HfTiSSe3 (P3m1), on the lattice of HfZrSSe3; PBE+D3(BJ); mean distance to the nearest neighbour: 2.592 Å; mean distance from the Ti site to its 6 nearest neighbours: 2.545 Å